Simulation summary

| Formula | Symmetry | Case | Functional | Remark | ΔH_f [eV/atom] | observed |
|---|---|---|---|---|---|---|
| 3R-CuAlO₂ | - | - | r²SCAN | - | -2.3 | - |
| petedunnite (CaZnSi₂O₆) | - | - | r²SCAN | - | -2.9 | - |
| Fe₀.₅Co₀.₅Si | P2₁3, cubic | disordered solid solution | r²SCAN | - | -0.4 | - |
| SrCaIrAl | R3m | - | r²SCAN+rVV10 | - | -0.5 | - |
| BaSrNb₅O₉ | P4/mmm, tetragonal | disordered solid solution | r²SCAN | - | -2.8 | - |
| Sr₂SeCl₂ | R-3m, rhombohedral | - | r²SCAN+rVV10 | - | -2.6 | - |
| Ba₂Ir₃O₁₀ | C2/m, monoclinic | - | r²SCAN | - | -1.5 | - |
| BP₀.₇₆₂As₀.₂₃₈O₄ | I-4, tetragonal | disordered solid solution | r²SCAN | - | -2.3 | - |
| Fe0.5Y0.5Pd3 | Pm-3m | random alloy | r²SCAN | - | -0.5 | - |
| Ge(Se₀.₉₃₇₅O₀.₀₆₂₅)₂ | I-42d, tetragonal | disordered solid solution | r²SCAN+rVV10 | The cell didn't keep the structure that is given, since its atoms moved up to 0.9 Å from their sites, so its values are those of a distorted form | -0.4 | - |
| Mg4B6O13 | I-43m | - | r²SCAN | - | -2.8 | - |
| Ge₀.₈₆₇Hg₀.₁₃₃Te | R3m, rhombohedral | disordered solid solution | r²SCAN+rVV10 | - | 0.0 | - |
| CoPt₀.₅Sn₀.₅F₆ | R-3, rhombohedral | disordered solid solution | r²SCAN+U | - | -2.2 | - |
| Mg₂SCl₂ | P-3m1, trigonal | - | r²SCAN+rVV10 | - | -2.0 | - |
| Ni₃Si₀.₂₅Sn₀.₇₅ | Pm-3m, cubic | disordered solid solution | r²SCAN | - | -0.2 | - |
| V0.75Ga1.25O3 | C2/c | random alloy | r²SCAN+U | - | -2.3 | - |
| In₅.₃₃₃Sc₀.₆₆₇WO₁₂ | R-3, rhombohedral | disordered solid solution | r²SCAN | - | -2.1 | - |
| C4H4O2N2 | P-1 | - | r²SCAN+rVV10 | - | -0.3 | - |
| Cd₀.₇₃₃Sr₀.₂₆₇CN₂ | R-3m, rhombohedral | disordered solid solution | r²SCAN | - | -0.3 | - |
| Ag2GeS3 | Cmc21 | - | r²SCAN | - | -0.3 | formation enthalpy -0.342 eV/atom (298 K, EMF) |
| CdZnSe (Cd fraction 0.636) | P6₃mc, hexagonal | disordered solid solution | r²SCAN+rVV10 | - | -0.8 | - |
| 6H-Ba₃FeIr₂O₉ | - | - | r²SCAN | - | -2.0 | - |
| Hg0.486Mg0.514Te | F-43m | random alloy | r²SCAN+rVV10 | - | -0.6 | - |
| (La₀.₃₇₅Gd₀.₆₂₅)₂O₃ | P-3m1, trigonal | disordered solid solution | r²SCAN | - | -3.7 | - |
| Pb₀.₂₃₈Ti₀.₇₆₂O₂ | P4₂/mnm, tetragonal | disordered solid solution | r²SCAN | - | -2.7 | - |
| La₅Ir₂O₁₂ | C2/m, monoclinic | - | r²SCAN | - | -2.8 | - |
| Ba₂Sn₀.₇₂₂Zr₀.₂₇₈O₄ | I4/mmm, tetragonal | disordered solid solution | r²SCAN | - | -2.8 | - |
| RuBr₂F | Immm, orthorhombic | - | r²SCAN+rVV10 | - | -0.9 | - |
| NbS₁.₅Se₁.₅ | P2₁/m, monoclinic | disordered solid solution | r²SCAN+rVV10 | - | -0.9 | - |
| In2.167Sc3.833WO12 | R-3 | random alloy | r²SCAN | - | -3.0 | - |
| BaCaNiGa | R3m, rhombohedral | - | r²SCAN+rVV10 | - | -0.3 | - |
| zinc blende BeS | - | - | r²SCAN | - | -1.2 | formation enthalpy -55.8 kcal/mol, or -1.21 eV/atom (298 K) |